| compound | symmetry | case | theory | volume [Å³/atom] |
|---|---|---|---|---|
| Sr3PtIn3Sn2 | P-62m | +1% uniaxial strain along [0001] | PET-OMat-S (machine-learned potential) | 29 |